First-principles data

4H-silicon carbide, Ti_Si-N_i, 4H polytype, charge 0, spin 1/2, on the quasi-cubic site of Si, about Cs symmetry, nucleus: C with 4 Si at 1.85 to 1.90 Å, 2.56 Å from the atom with the most spin, mean of 2 alike / HSE06 / isotropic ¹³C hyperfine coupling constant 19.7 MHz / dipolar ¹³C hyperfine coupling constant T (A∥ = a_iso + 2T) 3.74 MHz / ∫(ρ↑ − ρ↓) dV over the atom's Voronoi cell 0.033 electrons / integrated s spin density inside the atomic PAW sphere 0.003 electrons / integrated p spin density inside the atomic PAW sphere 0.018 electrons
C (Fd-3m), Pt on C's site, charge -2, spin 1, about C3v symmetry, nucleus: C with 4 C at 1.52 to 1.55 Å, 3.94 Å from the atom with the most spin, mean of 6 alike / PBEsol on HSE06 geometries (remark: the ground state is unsure) / isotropic ¹³C hyperfine coupling constant 24.6 MHz / dipolar ¹³C hyperfine coupling constant T (A∥ = a_iso + 2T) 1.45 MHz / ∫(ρ↑ − ρ↓) dV over the atom's Voronoi cell 0.028 electrons